First-principles data

When an O atom (bonded to 2 In, 1 Ga and 1 Zn at 1.90 to 2.33 Å) in In-Ga-Zn oxide (amorphous, 3:1:1 metal atomic ratio) (defect-free, quenched sample 8) is calculated with DFT (r2SCAN) (remark: such values missed their lab check; a learned potential made the glass), the ¹⁷O NMR quadrupolar coupling parameter C_Q is 2.93 MHz and the ηQ is 0.73. When an O atom (bonded to 2 In and 2 Zn; 3.90 Å from the defect) at interstitial H (charge +1; as a hydroxyl; nearest metals Zn at 2.4 Å, Zn at 2.4 Å, Zn at 2.6 Å, Zn at 2.6 Å and In at 2.6 Å) in amorphous oxide of In and Zn in the atomic ratio 1:3 is calculated with LAK on r2SCAN geometries (remark: such values missed their lab check; a learned potential made the glass), the ¹⁷O NMR quadrupolar coupling parameter C_Q is 0.44 MHz. When an O atom (bonded to 1 In, 1 Ga and 2 Zn; to 1 In, 1 Ga and 1 Zn without the defect; 3.96 Å from the defect) at interstitial H (charge +1; as a hydroxyl; nearest metals Ga at 2.3 Å, In at 2.6 Å, In at 2.7 Å, In at 2.9 Å and In at 2.9 Å) in In-Ga-Zn oxide (amorphous, 2:3:1 metal atomic ratio) is calculated with LAK on r2SCAN geometries (remark: such values missed their lab check; a learned potential made the glass), the ¹⁷O NMR quadrupolar coupling parameter C_Q is -2.26 MHz. We ran DFT (r2SCAN) on an O atom (bonded to 2 In and 1 Ga at 1.85 to 2.24 Å) in amorphous In-Ga oxide (In:Ga = 1:2) (defect-free, quenched sample 4) (remark: such values missed their lab check; a learned potential made the glass; the sign means little, as η is near 1) and found that its ¹⁷O NMR quadrupolar coupling parameter C_Q is 3.55 MHz and its ηQ is 0.96. When an O atom (neighbours Zn at 2.03 Å (which has 4 O), Zn at 2.14 Å (4 O), In at 2.16 Å (5 O), In at 2.18 Å (6 O); 2.6 Å from the defect) at an O vacancy holding one H (charge -1; as H on metal; the missing O was bonded to 3 In and 1 Zn; nearest metals In at 2.1 Å, In at 2.1 Å, In at 2.4 Å, Zn at 2.4 Å and Zn at 3.0 Å) in amorphous InGaZnO4 is calculated with DFT (r2SCAN) (remark: such values missed their lab check; a learned potential made the glass; it may ionize in a larger cell; metals trap two of the electrons, and in HSE06 such forms are almost never as stable as charge +1), the ¹⁷O NMR quadrupolar coupling parameter C_Q is -3.37 MHz and the ηQ is 0.71. When an O atom (bonded to 3 Ga at 1.84 to 2.02 Å) in amorphous In-Ga oxide (In:Ga = 1:5) (defect-free, quenched sample 7) is calculated with DFT (r2SCAN) (remark: such values missed their lab check; a learned potential made the glass), the ¹⁷O NMR quadrupolar coupling parameter C_Q is 4.68 MHz and the ηQ is 0.59. When an O atom (bonded to 2 Ga and 1 Zn at 1.83 to 2.05 Å) in amorphous Ga-Zn oxide (Ga:Zn = 2:1) (defect-free, quenched sample 8) is calculated with DFT (r2SCAN) (remark: such values missed their lab check; a learned potential made the glass; the sign means little, as η is near 1), the ¹⁷O NMR quadrupolar coupling parameter C_Q is 4.75 MHz and the ηQ is 0.97. When an O atom (bonded to 2 Ga and 1 Zn at 1.85 to 2.01 Å) in amorphous Ga-Zn oxide (Ga:Zn = 1:2) (defect-free, quenched sample 4) is calculated with HSE06 on r2SCAN geometries (remark: such values missed their lab check; a learned potential made the glass), the ¹⁷O NMR quadrupolar coupling parameter C_Q is 4.41 MHz. We ran HSE06 on r2SCAN geometries on an O atom (bonded to 1 In and 2 Ga; 2.89 Å from the defect) at an O vacancy holding one H (charge -1; as H on metal; the missing O was bonded to 3 In and 1 Ga; nearest metals Ga at 1.5 Å, In at 2.4 Å, In at 2.4 Å, In at 2.5 Å and Ga at 3.6 Å) in amorphous oxide of In and Ga in the atomic ratio 1:1 (remark: such values missed their lab check; a learned potential made the glass; it may ionize in a larger cell; metals trap two of the electrons, and in HSE06 such forms are almost never as stable as charge +1) and found that its ¹⁷O NMR quadrupolar coupling parameter C_Q is 4.74 MHz. When an O atom (bonded to 3 In; 3.64 Å from the defect) at interstitial H (charge +1; as a hydroxyl; nearest metals Zn at 2.4 Å, In at 2.6 Å, In at 2.8 Å, In at 2.8 Å and In at 3.4 Å) in amorphous oxide of In and Zn in the atomic ratio 2:1 is calculated with LAK on r2SCAN geometries (remark: such values missed their lab check; a learned potential made the glass; includes a lasting rearrangement of the glass), the ¹⁷O NMR quadrupolar coupling parameter C_Q is 4.20 MHz. We ran DFT (r2SCAN) on an O atom (bonded to 2 Ga and 1 Zn; 3.84 Å from the defect) at an O vacancy holding one H (charge -1; as H on metal; the missing O was bonded to 2 Ga and 1 Zn; nearest metals Ga at 1.2 Å, Ga at 1.7 Å, Zn at 2.7 Å, Ga at 3.5 Å and Zn at 3.6 Å) in amorphous oxide of Ga and Zn in the atomic ratio 1:1 (remark: such values missed their lab check; a learned potential made the glass; metals trap two of the electrons) and found that its ¹⁷O NMR quadrupolar coupling parameter C_Q is 5.39 MHz and its ηQ is 0.10. We ran DFT (r2SCAN) on an O atom (bonded to 1 In and 2 Ga; 2.74 Å from the defect) at interstitial H (charge -1; as H on metal; nearest metals Ga at 1.7 Å, Ga at 1.8 Å, Ga at 2.7 Å, Ga at 2.9 Å and Zn at 3.2 Å) in In-Ga-Zn oxide (amorphous, 1:4:1 metal atomic ratio) (remark: such values missed their lab check; a learned potential made the glass; usually not the lowest form at this charge) and found that its ¹⁷O NMR quadrupolar coupling parameter C_Q is 5.61 MHz and its ηQ is 0.37. When an O atom (bonded to 1 In and 2 Ga at 1.84 to 2.18 Å) in In-Ga-Zn oxide (amorphous, 1:2:1 metal atomic ratio) (defect-free, quenched sample 7) is calculated with HSE06 on r2SCAN geometries (remark: such values missed their lab check; a learned potential made the glass), the ¹⁷O NMR quadrupolar coupling parameter C_Q is 5.01 MHz. When an O atom (neighbours In at 2.08 Å (which has 5 O), In at 2.16 Å (5 O), In at 2.34 Å (6 O); 2.19 Å from the defect) at an O vacancy holding two H (charge 0; as two H on metals; the missing O was bonded to 2 In, 1 Ga and 1 Zn; nearest metals Zn at 1.7 Å, Ga at 2.0 Å, In at 2.8 Å, In at 2.8 Å and In at 3.2 Å) in In-Ga-Zn oxide (amorphous, 3:2:1 metal atomic ratio) is calculated with DFT (r2SCAN) (remark: such values missed their lab check; a learned potential made the glass; includes a lasting rearrangement of the glass), the ¹⁷O NMR quadrupolar coupling parameter C_Q is 4.49 MHz and the ηQ is 0.89. We ran LAK on r2SCAN geometries on an O atom (bonded to 2 In and 2 Ga; 2.54 Å from the defect) at interstitial H (charge +1; as a hydroxyl; nearest metals In at 2.5 Å, In at 2.7 Å, Ga at 2.7 Å, In at 2.7 Å and In at 2.9 Å) in amorphous oxide of In and Ga in the atomic ratio 2:1 (remark: such values missed their lab check; a learned potential made the glass) and found that its ¹⁷O NMR quadrupolar coupling parameter C_Q is -2.32 MHz. When an O atom (bonded to 2 Ga and 1 Zn; 3.94 Å from the defect) at an O vacancy (charge 0; the missing O was bonded to 3 Ga and 1 Zn; nearest metals Ga at 1.4 Å, Ga at 1.8 Å, Zn at 2.6 Å, Ga at 2.8 Å and Ga at 3.5 Å) in amorphous oxide of Ga and Zn in the atomic ratio 5:1 is calculated with HSE06 on r2SCAN geometries (remark: such values missed their lab check; a learned potential made the glass; includes a lasting rearrangement of the glass), the ¹⁷O NMR quadrupolar coupling parameter C_Q is -5.30 MHz. When an O atom (bonded to 3 Ga; 3.43 Å from the defect) at an O vacancy holding one H (charge -1; as H on metal; the missing O was bonded to 3 Ga; nearest metals Ga at 1.5 Å, Ga at 1.8 Å, Ga at 2.2 Å, Ga at 3.3 Å and Ga at 3.4 Å) in Ga2O3 with an amorphous structure is calculated with HSE06 on r2SCAN geometries (remark: such values missed their lab check; a learned potential made the glass; metals trap two of the electrons), the ¹⁷O NMR quadrupolar coupling parameter C_Q is 5.57 MHz. We ran HSE06 on r2SCAN geometries on an O atom (bonded to 1 In, 2 Ga and 1 Zn at 1.86 to 2.15 Å) in In-Ga-Zn oxide (amorphous, 4:1:1 metal atomic ratio) (defect-free, quenched sample 6) (remark: such values missed their lab check; a learned potential made the glass) and found that its ¹⁷O NMR quadrupolar coupling parameter C_Q is -2.23 MHz. When an O atom (bonded to 4 Zn; 3.43 Å from the defect) at an O vacancy (charge +2; the missing O was bonded to 1 In and 3 Zn; nearest metals Zn at 1.9 Å, Zn at 2.3 Å, In at 2.3 Å, Zn at 2.6 Å and Zn at 2.9 Å) in amorphous oxide of In and Zn in the atomic ratio 1:2 is calculated with LAK on r2SCAN geometries (remark: such values missed their lab check; a learned potential made the glass), the ¹⁷O NMR quadrupolar coupling parameter C_Q is -2.33 MHz.